film of Os on AlGaAs₂(001) by r²SCAN with HSE06 band edges (remark: this method failed a lab check: a barrier's change between two contacts on one III–V crystal; this method failed a lab check: a barrier's change between two nitrides or other such compounds on Si or Ge) -> barrier height ΦBn 0.906 eV, barrier height ΦBp 0.833 eV
cubic antiperovskite Ca₃PN(100) covered by cubic TiC(100), fit 2 by r²SCAN+rVV10 -> shortest interatomic distance across the interface 1.85 Å, interfacial dipole energy 1.93 eV
scheelite-type SrZnF₄(001)/kesterite Cu₂ZnSnS₄(100) by r²SCAN+rVV10 with HSE06 band edges -> valence band offset Ev(SrZnF₄) − Ev(Cu₂ZnSnS₄) -4.22 eV, conduction band offset Ec(SrZnF₄) − Ec(Cu₂ZnSnS₄) 2.11 eV
Fm-3m CaF2(110) on Fd-3m Si(110), fit 4 by r²SCAN+rVV10 -> W_sep 0.645 J/m^2, shortest interatomic distance across the interface 1.72 Å, interfacial dipole energy -2.79 eV
NiAs-type titanium monoantimonide by r²SCAN -> strain ε of the best symmetry-retaining coincidence lattice with 4H-SiC(0001) 12.2 %, minimum coincidence cell area A_min on 4H-SiC(0001) for a misfit of at most 2% 57 Å², epitaxial strain on 4H-SiC(0001) at the optimal symmetry-conserving simple lattice match 24.0 %, misfit strain for the best simple match to 4H-SiC(0001) 14.2 %
Ni(001) in contact with N-terminated ε-TaN-structured TaN(11−21) by r²SCAN+rVV10 -> W_sep 3.41 J/m^2, effective work of adhesion min(W_sep, 2γ_metal) 3.41 J/m^2, wetting angle 80.2 degrees, film–substrate separation 1.42 Å
ferroelectric orthorhombic ZrO₂(100) covered by β-TeO₃(01-12) by r²SCAN+rVV10 -> W_sep 2.86 J/m^2, shortest interatomic distance across the interface 1.87 Å, interfacial dipole energy 1.14 eV
R-3m KDyS2(10-11) on P42/mnm SnO2(100) by r²SCAN+rVV10 with HSE06 band edges (remark: 4f levels left out) -> valence band offset Ev(KDyS₂) − Ev(SnO₂) 2.16 eV, conduction band offset Ec(KDyS₂) − Ec(SnO₂) 2.46 eV